DFT results

Rh4CoCr2V in I4/mmm was studied in DFT-PBEsol (remark: doubtful), where its volume equals 13 Å³ per atom.